Simulation summary

ωB97M-V/SMD//B3LYP-D4 gives the first transition state in the aqueous cleavage of the Ti-N bond of Ti(OH)3-NH2 (a cluster model of the oxidised surface of a nitride of Ti) by H3PO4 (3 further explicit waters, etchant at 1 mol/L, a path on which the metal first binds the new group; at this point: Ti-O forms) a Ti(central)–N(leaving) Wiberg index of 0.41, a net atomic charge of the titanium centre from intrinsic atomic orbitals of 1.41 e, a net atomic charge of the leaving N from IAO population analysis of -0.79 e and a Ti-O Wiberg bond order (forming bond) of 0.04.
ωB97M-V/SMD//B3LYP-D4 predicts that the second intermediate in the aqueous cleavage of the Ti-N bond of Ti(OH)3-NH2 (a cluster model of the oxidised surface of a nitride of Ti) by HF2⁻ (3 further explicit waters, etchant at 1 mol/L, a path on which the metal first binds the new group; at this point: with the bond whole and a new group other than water on the metal) has a Ti(central)–N(leaving) Wiberg index of 0.36, a net atomic charge of the titanium centre from intrinsic atomic orbitals of 1.44 e and a net atomic charge of the leaving N from IAO population analysis of -0.79 e.
ωB97M-V/SMD//B3LYP-D4 gives the transition state in the aqueous cleavage of the Ti-N bond of Ti(OH)3-NHTi(OH)3 (a cluster model of the oxidised surface of a nitride of Ti) by OH⁻ (3 further explicit waters, etchant at 1 mol/L, hydrolysis; at this point: Ti-N breaks and H transfer) a Ti(central)–N(leaving) Wiberg index of 0.06, a net atomic charge of the titanium centre from intrinsic atomic orbitals of 1.50 e and a net atomic charge of the leaving N from IAO population analysis of -0.97 e.
ωB97M-V/SMD//B3LYP-D4 predicts that the intermediate in the aqueous cleavage of the Ti-N bond of Ti(NH2)3-NHTi(NH2)3 (a cluster model of a nitrogen-rich nitride of Ti) by F⁻ (3 further explicit waters, etchant at 1 mol/L, a path on which the metal first binds the new group; at this point: with the bond whole and a new group other than water on the metal) has a Ti(central)–N(leaving) Wiberg index of 0.45, a net atomic charge of the titanium centre from intrinsic atomic orbitals of 1.33 e and a net atomic charge of the leaving N from IAO population analysis of -0.96 e.